Simulation summary

Tl2CeScTe4 in P2/m was studied in r2SCAN+rVV10, where its effective hole mass along a direction tilted 2° from the normal to the a–b plane equals 1.3 mₑ, its hole mass 2° off the a-axis equals 2.2 mₑ and its hole effective mass along b equals 2.3 mₑ.
stillwellite-type BaBAsO5 was studied in r2SCAN, where its valence-band hole effective mass within the ab plane equals 37 mₑ and its hole effective mass along the c axis equals 0.69 mₑ.